{"formula": "Hf(MeCp)2Me(OMe) adsorbed on Mo(110), with half a layer of O in threefold hollows (2×1)", "case": "molecular adsorbate, areal density 0.55 nm⁻²", "xc": "r2SCAN+rVV10", "remark": "at best metastable, as a reacted form is lower in r2SCAN+rVV10", "total Bader charge summed over the adsorbate atoms, net of nuclear charge [e]": 0.29, "work function change upon adsorption [eV]": -1.45}
{"formula": "glassy InGaZnO4", "case": "O atom (bonded to 1 In, 1 Ga and 1 Zn; 3.53 Å from the defect) at interstitial H (charge -1; as a hydroxyl; nearest metals In at 2.6 Å, Zn at 2.6 Å, Ga at 2.7 Å, Ga at 2.8 Å and In at 3.0 Å)", "xc": "DFT (r2SCAN)", "remark": "such values missed their lab check; a learned potential made the glass; metals trap two of the electrons, and in HSE06 such forms are almost never as stable as charge +1; includes a lasting rearrangement of the glass", "C_Q (e²qQ/h) of ¹⁷O [MHz]": 5.84, "EFG tensor asymmetry": 0.15}
{"formula": "gaseous TiFCl2", "case": "name: dichlorofluorotitanium", "xc": "binary-encounter-Bethe (BEB) theory on Hartree-Fock orbitals with an ωB97M-V threshold", "remark": "not checked against measurements; Hartree-Fock's electronic state may differ from DFT's", "k_ion (Maxwellian electrons, kBT = 2 eV) [m³/s]": 2.4e-16, "k_ion (Maxwellian electrons, kBT = 3 eV) [m³/s]": 2e-15, "k_ion (Maxwellian electrons, kBT = 5 eV) [m³/s]": 1.3e-14, "k_ion (Maxwellian electrons, kBT = 10 eV) [m³/s]": 7e-14}
{"formula": "gaseous B(vinyl)2", "case": "name: divinylboron", "xc": "ωB97X-D3(BJ)", "Hirshfeld partial charge on boron [e]": 0.22, "Hirshfeld charge on each vinyl ligand [e]": -0.11, "spin population (Hirshfeld) of the boron atom": 0.35, "Hirshfeld spin population on each vinyl ligand": 0.33}
{"formula": "tetragonal InRh2La2", "sg": "No. 127", "case": "after r2SCAN structural relaxation", "xc": "DFT (r2SCAN)", "ρλ along the a axis at constant λ [×10⁻¹⁶ Ω m²]": 31.1, "ρ₀λ product along c (constant mean free path approximation) [×10⁻¹⁶ Ω m²]": 16.5, "product of bulk resistivity and electron mean free path ρ0λ (constant λ, conductivity averaged over directions) [×10⁻¹⁶ Ω m²]": 24.0}
{"formula": "elementary step C2H2_ad → 2 CH_ad on Si-terminated NbSi2(10-12)", "xc": "optB88-vdW//rev-vdW-DF2", "remark": "not checked against measurements", "reaction energy with each species adsorbed separately [eV]": -0.40}
{"formula": "glassy Ga2O3", "case": "O atom (neighbours Ga at 1.92 Å (which has 5 O), Ga at 1.96 Å (3 O), Ga at 2.03 Å (5 O), Ga at 2.10 Å (5 O); 3.53 Å from the defect) at an O vacancy (charge 0; the missing O was bonded to 3 Ga; nearest metals Ga at 1.2 Å, Ga at 1.9 Å, Ga at 2.5 Å, Ga at 3.3 Å and Ga at 3.4 Å), convolved with a 1 eV broadening function, energies calibrated on the observed peak of ZnO", "xc": "r2SCAN with a full core hole", "remark": "such values missed their lab check; a learned potential made the glass; includes a lasting rearrangement of the glass", "O K-edge XANES onset energy at σ = 0.25 Mb [eV]": 532.77, "centroid energy of the O K-edge absorption spectrum between 528 and 548 eV [eV]": 539.21, "1st peak energy in O K-XANES (of 6 peaks) [eV]": 534.2, "photon energy of O K-edge absorption peak 2 of 6 [eV]": 537.4, "O K-edge XANES peak position (peak 3 of 6) [eV]": 539.4, "O K-edge NEXAFS peak position (4th of 6) [eV]": 541.6}
{"formula": "solid Rh(hfac)3", "case": "molecular crystal, space group P21/c, 4 formula units per primitive cell, hypothetical packing copied from the Cr analogue", "xc": "PBE0-D4//rev-vdW-DF2", "remark": "the same calculation in rev-vdW-DF2 missed its lab check on differences between like compounds", "vibrationless sublimation energy Δ_subE at 0 K [kJ/mol]": 106.3, "heat of sublimation at 298 K (approximated as static energy − 2RT) [kJ/mol]": 101.4, "D4 term of the sublimation energy excluding zero-point and thermal effects [kJ/mol]": 128.7}
{"formula": "hydrogenated a-SiC containing 42 atom % H (Si40C44H60 supercell)", "case": "one H2 molecule, lowest-energy interstitial site of one cell, centre 2.74 Å from the nearest pristine host atom, shortest nonbonded contact H···H 2.60 Å", "xc": "r2SCAN on r2SCAN+rVV10 geometries", "remark": "not checked against measurements; the glass is a bond-switching model", "E_sol (vs. free gas, < 0 if bound) [eV]": -0.05}
{"formula": "gas-phase dissociative electron attachment e⁻ + Te(iPr)Cl → Te(iPr)⁻ + Cl", "xc": "CCSD(T)//ωB97X-D3(BJ)", "remark": "not checked against measurements", "thermodynamic threshold (T = 0 K) [eV]": 0.86}
{"formula": "gaseous NiCl2(OMe2)", "xc": "ωB97M-V//PBE0-D3(BJ)", "spin multiplicity of the ground state": 3}
{"formula": "MoF4 on Si-terminated h-MoSi2(10-11)", "xc": "rev-vdW-DF2", "remark": "the surface itself rearranges", "nearest-neighbour distance from adsorbate Mo to surface Mo [Å]": 2.40, "closest Mo(ads)–Si(surf) contact [Å]": 2.77, "closest F(ads)–Si(surf) contact [Å]": 1.74, "longest molybdenum-fluorine bond length in the adsorbate [Å]": 2.26}
{"formula": "the reaction BHCl* → BCl* + H* on Ru(0001)", "xc": "harmonic transition-state theory on rev-vdW-DF2", "remark": "this method missed its lab check on barriers", "log₁₀(k_−1/s⁻¹), reverse step, per site with θ = 1 for each reacting adsorbate, T = 300 °C": 10.2}
{"formula": "amorphous In-Ga-Zn oxide (In:Ga:Zn = 3:1:1)", "case": "O atom (bonded to 3 In; 2.93 Å from the defect) at an O vacancy holding one H (charge +1; as H on metal; the missing O was bonded to 1 In and 3 Zn; nearest metals Zn at 2.0 Å, Zn at 2.1 Å, Zn at 2.4 Å, In at 2.5 Å and In at 3.0 Å)", "xc": "DFT (r2SCAN)", "remark": "such values missed their lab check; a learned potential made the glass", "C_Q (e²qQ/h) of ¹⁷O [MHz]": 4.72, "EFG tensor asymmetry": 0.46}
{"formula": "hydroxylated monoclinic ZrO2(-111), with 4.5 bridging OH per nm²", "case": "reaction O-H* + MoOCl4 → O-MoOCl3* + HCl, 1.33 nm² cell, gas at 10 Pa", "xc": "transition-state theory on ωB97M-V//r2SCAN+rVV10", "remark": "r2SCAN+rVV10 missed its lab check on sticking probabilities; a lower path may exist; includes a rearrangement of the surface; the adsorbed product is no minimum", "log10 of the net rate per site in s⁻¹ at 150 °C, ignoring competing reactions": 4.2, "log10 of the net rate per site in s⁻¹ at 250 °C, ignoring competing reactions": 4.2, "log10 of the net rate per site in s⁻¹ at 350 °C, ignoring competing reactions": 4.1, "log10 of the net rate per site in s⁻¹ at 450 °C, ignoring competing reactions": 4.1}
{"formula": "unpassivated Rh(111) surface", "case": "reaction BCl3 → BCl2* + Cl* (dissociative adsorption), lateral cell area of 0.99 nm²", "xc": "r2SCAN+rVV10", "remark": "this method missed its lab check on barriers; r2SCAN+rVV10's magnetism here may be an artefact", "barrier height referenced to the adsorbed state [eV]": 0.09, "relative energy of the transition state (zero = separated reactants) [eV]": -1.65, "barrier for the reverse reaction [eV]": 0.82}